Computed values

Task: estimate the AM05 result for a neutral As interstitial in MnTi3C2As2 (space group P3m1) (32-atom cell, from the pure elements) (remark: doubtful: it includes the strain energy of another functional's geometry).
Answer: formation energy 5.52 eV